First-principles data

Compound; Space group; Case; Method; Mean transverse strain [%]
ErSi2; P6/mmm; +2% uniaxial strain along [0001]; GGA-PBEsol; -0.223